MoO2Br(ads) on Mo(110); rev-vdW-DF2 (remark: some starts fell apart, so it may be short-lived); minimum Mo-Mo bond length between adsorbate and surface 2.47 Å; minimum bond length from adsorbed-species bromine to surface molybdenum 2.72 Å; minimum bond length from adsorbed-species oxygen to surface molybdenum 2.12 Å; Mo-Br bond length of the adsorbed species 2.49 Å; Mo-O bond length of the adsorbed species 2.16 Å
MoO2Cl2 adsorbed on Mo/N-terminated β-Mo2N(001); rev-vdW-DF2; minimum Mo-Mo bond length between adsorbate and surface 2.71 Å; minimum bond length from adsorbed-species chlorine to surface molybdenum 2.47 Å; minimum bond length from adsorbed-species oxygen to surface molybdenum 1.98 Å; Mo-Cl bond length of the adsorbed species 2.52 Å; length of the longest Mo-O bond within the adsorbed species 1.85 Å